DFT results

Compound  Space group  System  Theory  Result
Al3Ga3P2As2Sb2  Pm  1 + 1 superlattice  PET-MAD-S 1.6 (machine-learned potential)  modulus of rigidity (Hill average) 37.64 GPa; Young's modulus (Voigt–Reuss–Hill average) 94.47 GPa
Be$_2$Fe$_2$CoNiSi$_2$  P$\bar{4}$m2  1 + 1 superlattice  SevenNet-0 (machine-learned potential)  modulus of rigidity (Hill average) 48.13 GPa; Young's modulus (Voigt–Reuss–Hill average) 133.4 GPa
ordered Cd$_{0.5}$Mg$_{0.5}$O  P$\bar{4}$m2  -  MACE-MPA-0 (machine-learned potential)  modulus of rigidity (Hill average) 30.26 GPa; Young's modulus (Voigt–Reuss–Hill average) 82.18 GPa; elastic stiffness c11 152.3 GPa; elastic stiffness c12 48.00 GPa; elastic stiffness c13 86.17 GPa; elastic stiffness c33 121.6 GPa
CoIrNi$_2$Cu$_4$  Pm  1 + 1 superlattice  PET-OMat-S (machine-learned potential)  modulus of rigidity (Hill average) 69.68 GPa; Young's modulus (Voigt–Reuss–Hill average) 183.9 GPa; Poisson's ratio from the Hill-averaged bulk and shear moduli 0.320; longitudinal sound speed in the polycrystalline material 4.915 km/s; speed of sound (shear waves, polycrystal) 2.530 km/s; Debye temperature Θ$_D$ from the average sound velocity 369.7 K
MoWGe2Si2  Amm2  1 + 1 superlattice  MACE-MPA-0 (machine-learned potential)  modulus of rigidity (Hill average) 147.8 GPa; Young's modulus (Voigt–Reuss–Hill average) 356.6 GPa
Fe$_2$Sb$_2$PS  Pm  -  PET-OMat-S (machine-learned potential)  modulus of rigidity (Hill average) 73.66 GPa; Young's modulus (Voigt–Reuss–Hill average) 180.1 GPa; highest phonon frequency at q = 0 for the cell used in the calculation 371.0 cm^-1
ordered Cd$_{0.75}$Zn$_{0.25}$S$_{0.5}$Te$_{0.25}$Se$_{0.25}$  Pm  1 + 1 superlattice  Stillinger-Weber (force field)  modulus of rigidity (Hill average) 31.78 GPa; Young's modulus (Voigt–Reuss–Hill average) 81.16 GPa; highest phonon frequency at q = 0 for the cell used in the calculation 403.6 cm^-1; Poisson's ratio from the Hill-averaged bulk and shear moduli 0.277; longitudinal sound speed in the polycrystalline material 4.399 km/s; speed of sound (shear waves, polycrystal) 2.443 km/s
NbWAl$_{10}$  P321  2 + 2 superlattice  PET-MAD-S 1.6 (machine-learned potential)  modulus of rigidity (Hill average) 67.02 GPa; Young's modulus (Voigt–Reuss–Hill average) 167.7 GPa; Poisson's ratio from the Hill-averaged bulk and shear moduli 0.251; longitudinal sound speed in the polycrystalline material 6.431 km/s; speed of sound (shear waves, polycrystal) 3.708 km/s; Debye temperature Θ$_D$ from the average sound velocity 491.4 K